Calculated properties

The bound N–vacancy pair, with the vacancy on the Al site, in tetragonal titanium monoaluminide (TiAl) (P4/mmm) (N next to 1 Al and 4 Ti) was studied in RPBE on rescaled r²SCAN geometries (remark: not checked against measurements; run without spin, though r2SCAN would give the crystal moments), where its binding energy of interstitial N to the vacancy (positive if they attract, without zero-point energy) equals 0.74 eV and its binding energy of interstitial N to the vacancy (positive if they attract, with zero-point energy from r2SCAN) equals 0.74 eV.